mBEEF predicts that ZnMgCaSi₂ (I4̄m2) has an average volume per atom of 19.7 Å3/atom. EAM (force field) gives Pd2Cu13 (P-1) an average volume per atom of 12.3 Å3/atom. DFT-HSE06 predicts that ordered CdSi₀.₅Ge₀.₅P₁.₅As₀.₅ (P1) has an average volume per atom of 22.5 Å3/atom. DFT-PBEsol predicts that Mo3Ta5 (P4/mmm) has an average volume per atom of 16.6 Å3/atom. MACE-MPA-0 (machine-learned potential) gives AlKSe₂ (I4/mcm) (+2.4% biaxial strain parallel to (001)) an average volume per atom of 28.3 Å3/atom. TM gives ordered SnPbSe₀.₅Te₁.₅ (Cmmm) (P = 2 GPa) an average volume per atom of 30.1 Å3/atom. DFT-r2SCAN gives GaIn₅P₃Sb₃ (P3m1) (uniaxial strain ε = +1.2% along [0001]) an average volume per atom of 29.5 Å3/atom. DFT-PBEsol gives Cd4HgS4Te (Cm) an average volume per atom of 26.6 Å3/atom. DFT-r2SCAN gives Nb4Mo3Ni2 (P-3m1) an average volume per atom of 15.7 Å3/atom. MACE-MPA-0 (machine-learned potential) gives NiPt₂CoMo₄ (Amm2) an average volume per atom of 14.2 Å3/atom. DFT-PBEsol predicts that GaFe₃N (Cmcm) has an average volume per atom of 10.2 Å3/atom. PET-OMat-S (machine-learned potential) gives CrVZrN3 (P3m1) (+0.75% biaxial strain in the (0001) plane) an average volume per atom of 9.9 Å3/atom.